Simulation summary

B2 TiRh was studied in DFT (LDA) (remark: doubtful), where its mean Fermi velocity ⟨vF⟩ equals 3.130 10⁵ m/s.
Within DFT (r2SCAN), hcp manganese metal [#194] (remark: doubtful) is found to have a mean Fermi velocity ⟨vF⟩ of 3.001 10⁵ m/s.
Within DFT (LDA), cupric iodide (CuI2) [#123] is found to have a mean Fermi velocity ⟨vF⟩ of 5.649 10⁵ m/s.
LiZnAuSn [#216] was studied in optB88-vdW (remark: doubtful), where its mean Fermi velocity ⟨vF⟩ equals 10.45 10⁵ m/s.
Within DFT-PBEsol, Ba3Ca [#225] (remark: doubtful) is found to have a mean Fermi velocity ⟨vF⟩ of 2.404 10⁵ m/s.
Within LAK, Zr2CN [#123] (lattice parameters set to Nb2CN values) (remark: doubtful) is found to have a mean Fermi velocity ⟨vF⟩ of 9.407 10⁵ m/s.
Within DFT-PBEsol, ferrous sulfide (FeS) [#194] (remark: doubtful) is found to have a mean Fermi velocity ⟨vF⟩ of 2.675 10⁵ m/s.
AgNiPdSn [#156] was studied in DFT-PBEsol, where its mean Fermi velocity ⟨vF⟩ equals 3.621 10⁵ m/s.
NiAs-type molybdenum mononitride [#194] was studied in PBE+rVV10L (remark: doubtful), where its mean Fermi velocity ⟨vF⟩ equals 3.561 10⁵ m/s.
hcp magnesium metal was studied in DFT (r2SCAN) (remark: doubtful), where its mean Fermi velocity ⟨vF⟩ equals 10.47 10⁵ m/s.
TiNbAl2 [P4/mmm] was studied in PW91 (remark: doubtful), where its mean Fermi velocity ⟨vF⟩ equals 3.709 10⁵ m/s.
CoZnO2 [#156] (biaxially strained by +1.5% in the (0001) plane) was studied in DFT-PBE (remark: not the ground state), where its mean Fermi velocity ⟨vF⟩ equals 1.064 10⁵ m/s, its maximum local spin moment equals 2.394 μ_B, its E_strain equals 2.724 meV/atom and its mean in-plane stress (negative in compression) equals 2.929 GPa.
Within vdW-DF2, PtHg2 [P4/mmm] (-1.5% uniaxial strain along [110]) (remark: doubtful) is found to have a mean Fermi velocity ⟨vF⟩ of 9.872 10⁵ m/s.
titanium aluminide (TiAl) [#129] (uniaxially strained by -1.5% along [100], zero transverse strain) was studied in vdW-DF-cx (remark: doubtful), where its mean Fermi velocity ⟨vF⟩ equals 2.719 10⁵ m/s.
Within WC, δ-niobium mononitride (at a pressure of 2.5 GPa) is found to have a mean Fermi velocity ⟨vF⟩ of 8.750 10⁵ m/s.
Within DFT (r2SCAN), L12 LaPb3 [#221] (remark: doubtful) is found to have a mean Fermi velocity ⟨vF⟩ of 5.388 10⁵ m/s.